Simulation summary

At the DFT-PBE level, monoclinic Na2ZnTe2 [P21/c] shows a hole mass (harmonic mean over directions) of 0.454 m_e.
At the MS2 level, tetragonal lead zirconium oxide (PbZrO3) [I4/m] shows a hole mass (harmonic mean over directions) of 1.144 m_e.
According to DFT-PBE, rhombohedral LiBiF4 [R-3m] (remark: doubtful) has a hole mass (harmonic mean over directions) of 4.827 m_e.
According to DFT-PBE, Sr2ZrHfO6 [Amm2] (remark: doubtful) has a hole mass (harmonic mean over directions) of 1.345 m_e.
At the DFT-PBEsol level, GeSiO4 [P63] shows a hole mass (harmonic mean over directions) of 2.048 m_e.
According to DFT-r2SCAN, tetragonal KMgP [P4/nmm] (remark: doubtful) has a hole mass (harmonic mean over directions) of 0.788 m_e.
At the DFT-r2SCAN level, tetragonal Sc4AlN5 [I4/mmm] shows a hole mass (harmonic mean over directions) of 0.353 m_e.
According to DFT-PBEsol, trigonal YLuO3 [P3m1] (remark: doubtful) has a hole mass (harmonic mean over directions) of 0.805 m_e.
According to PBE+D3(BJ), monoclinic Li2AgAl3O6 [C2/m] (-2.4% equibiaxial strain in (001), other strain components zero) (remark: doubtful) has a hole mass (harmonic mean over directions) of 4.618 m_e.
According to DFT-PBEsol, GaLuO3 [R3] (remark: doubtful) has a hole mass (harmonic mean over directions) of 2.797 m_e.
According to DFT-r2SCAN, monoclinic Ge3TiO8 [C2/m] (lattice parameters set to Ge3SiO8 values) has a hole mass (harmonic mean over directions) of 1.359 m_e.
At the revTPSS level, trigonal YScAl2O6 [P-3m1] (lattice parameters set to YLuAl2O6 values) shows a hole mass (harmonic mean over directions) of 1.159 m_e.